Simulation summary

substrate-free ZrO2 film with a thickness of 6 cation layers, cut parallel to the (111) plane of the polar Pca21 crystal, polar axis c, 1×2 cell, with 2 × (OH⁻ added on the positive face and H⁺ added on the negative face), doped with 1 Si for Zr per 92 Å² cell, dopants in the outermost cation layer at the polarization's positive face by r2SCAN+rVV10 (remark: not checked against measurements; includes a lasting rearrangement of the host; sensitive to the arrangement of H) -> doping-induced change in the vacuum level difference (positive polar surface minus negative polar surface) -0.19 eV